{"compound": "trigonal NbWMoS6", "space_group": "P3m1, no. 156", "system": "tantalum substituting for niobium, 1 of 4 replaced", "method": "r2SCAN+D3(BJ)", "length of lattice vector a [angstrom]": 3.226, "c lattice constant [angstrom]": 18.24, "avg. dopant–NN distance (6 neighbors) [angstrom]": 2.436, "atomic volume change ΔΩ/Ω0 [%]": 0.130}